We ran r²SCAN+U+rVV10 on Tl2GaVCl6 (P-1) and found that its volume is 26.5 Å³ per atom. When Zn$_4$Pt$_3$Rh (P4/mmm) is calculated with r²SCAN, the imaginary part of the interband dielectric function at 0.5 eV is 31, the imaginary part of the interband dielectric function at 0.75 eV is 28, the imaginary part of the interband dielectric function at 1 eV is 27, the imaginary part of the interband dielectric function at 1.25 eV is 26, the imaginary part of the interband dielectric function at 1.5 eV is 23 and the imaginary part of the interband dielectric function at 2 eV is 19. When RhYSi (Pnma) is calculated with r²SCAN, the colour parameter L* is 73, the redness (a*) is -3, the CIELAB yellow-blue coordinate b* is 2 and the C* value in CIELAB color space is 3. When VBaF$_4$ (Cmcm) is calculated with HSE, the calculated minimum direct band gap is 3.61 eV. We ran r²SCAN on BaAu2As2 (C2/m) and found that its (ρλ)_max (worst transport axis) is 36.1 ×10⁻¹⁶ Ω m². When C$_{11}$H$_{14}$CuN$_4$O$_7$ (P-1) is calculated with HSE, the calculated band gap is 3.68 eV. When Mo$_4$Y$_4$O$_{11}$ (Pbam) is calculated with r²SCAN+U shifted to the HSE06 gap, the calculated offset of the absorption onset above the band gap is 0.01 eV, the photon energy at which the direct absorption coefficient reaches 10 μm⁻¹ is 1.96 eV, the absorption coefficient at 589 nm from direct transitions is 10 per μm and the ideal PCE at 0.5 μm absorber thickness (direct transitions only) is 30.4 %. We ran r²SCAN shifted to the HSE06 gap on LiLa2CuO2S2 (P-4m2) and found that its index of refraction at 589 nm for light polarized perpendicular to the c-axis is 2.44 and its refractive index along the c axis at 589 nm is 2.35. We ran r²SCAN on Al$_{10}$Os$_2$Yb (Cmcm) and found that its per-atom electron population of the occupied Yb(5d) states is 2.2, its occupied Yb 5d band centre relative to E$_F$ is -3.34 eV, its per-atom electron population of the occupied Yb(4f) states is 13.7, its occupied Yb 4f band centre relative to E$_F$ is -0.37 eV, its per-atom electron population of the occupied Os(5d) states is 7.4 and its occupied Os 5d band centre relative to E$_F$ is -2.91 eV. We ran r²SCAN+rVV10 on Cs2Ni2PdS4 (Fmmm) and found that its NN Ni–S separation is 2.21 Å, its NN Pd–S separation is 2.35 Å and its NN Cs–S separation is 3.49 Å. We ran HSE on C2H8AgN2O4Re (P-1) and found that its calculated minimum direct band gap is 3.88 eV, its calculated band-gap energy (incl. SOC) is 3.85 eV and its calculated smallest same-k valence-to-conduction gap with SOC is 3.85 eV. We ran r²SCAN on Ga$_7$AuSr$_2$ (P-4m2) and found that its mean Bader basin volume V$_{Bader}$ of Sr is 19.2 Å^3, its mean Bader basin volume V$_{Bader}$ of Au is 26.4 Å^3 and its mean Bader basin volume V$_{Bader}$ of Ga is 20.7 Å^3. When Mn$_5$MoTa$_6$ (Cmmm) is calculated with r²SCAN, the ε′(633 nm) is 19 and the ε″(633 nm) is 35. We ran r²SCAN+rVV10 on C$_3$H$_7$MgNO$_7$ (P2$_1$2$_1$2$_1$) and found that its ΔH$_f$ is -1.05 eV/atom. When CuCaGe$_2$O$_6$ (P2$_1$/c) is calculated with r²SCAN shifted to the HSE06 gap, the index of refraction at 589 nm for light polarized 39° from the c-axis is 1.80, the refractive index for 589 nm light polarised parallel to the b-axis is 1.82 and the index of refraction at 589 nm along a principal axis tilted 25° from a is 1.85. We ran r²SCAN on Fe$_3$TaTi$_2$ (P4/mmm) and found that its mean interband ε″ (800–2500 nm) is 33. When In$_2$Na$_2$GeSe$_6$ (Cc) is calculated with r²SCAN+rVV10, the electron effective mass m* along a direction tilted 9° from the reciprocal axis a* is 0.34 mₑ, the effective mass of electrons along the crystallographic b axis is 0.38 mₑ and the effective mass of electrons at an angle of 9° to the crystallographic c axis is 0.40 mₑ. When TaInMnO$_6$ (P4$_2$nm) is calculated with r²SCAN+U, the zz component of the Mn electric-field-gradient tensor in its principal axis system is 0.50 ×10²¹ V/m², the η$_Q$(Mn) is 0.81, the magnitude of C$_Q$(Mn) is 3.99 MHz, the highest Mn NQR frequency is 1.09 MHz, the zz component of the In electric-field-gradient tensor in its principal axis system is 5.31 ×10²¹ V/m² and the η$_Q$(In) is 0.08. We ran r²SCAN+U on MgCr$_2$O$_9$P$_2$ (Pnma) and found that its ΔH$_f$ is -2.57 eV/atom. We ran r²SCAN+rVV10 on Sn$_3$BaCs$_4$Se$_9$ (R3) and found that its per-atom electron population of the occupied Sn(5p) states is 2.1, its per-atom electron population of the occupied Se(4p) states is 4.8 and its occupied Se 4p band centre relative to the VBM is -1.27 eV. We ran r²SCAN+rVV10 on U$_3$PaRb$_3$Te$_8$ (R-3m) and found that its ΔH$_f$ is -1.20 eV/atom. We ran r²SCAN on LiEu2AlSi2 (Ibam) and found that its magnetic moment at the Eu site is 6.83 μ_B and its magnetic moment at the Si site is -0.09 μ_B. We ran r²SCAN on In$_7$Y (Fm-3m) and found that its absorption cross section per unit volume of a small sphere in water from 400 to 700 nm is 8.4 μm²/μm³ and its absorption cross section per unit volume of a small sphere in water from 700 to 1350 nm is 1.7 μm²/μm³. We ran r²SCAN on Ni$_8$La$_3$Sr (R3m) and found that its Sr 4d projected DOS at the Fermi level (states/eV per Sr atom) is 0.25, its La 5d projected DOS at the Fermi level (states/eV per La atom) is 0.38, its La 4f projected DOS at the Fermi level (states/eV per La atom) is 0.049 and its Ni 3d projected DOS at the Fermi level (states/eV per Ni atom) is 0.48.